First-principles data

Task: estimate the r2SCAN result for tetragonal Ir4LaCaP4 (space group P4/mmm).
Answer: lattice parameter a 3.969 Å, c-axis length 10.81 Å, ρ_calc 10.45 g/cm³, nearest-neighbor distance averaged over all atoms 2.529 Å and mean separation ⟨d⟩ between phosphorus and its 4 closest neighbors 2.380 Å